Calculated properties

Crystal, Space group, Functional, Volume [Å³ per atom]
MgAl6Si4C9, "P21/c, monoclinic", HSEsol, 10.8
NaYBr4, "P2/c, monoclinic", r²SCAN, 32.5
MgBeAl2Si2N6, P21, r²SCAN, 10.0
Li5Zr6PtCu24, "P-4m2, tetragonal", PBEsol, 13.5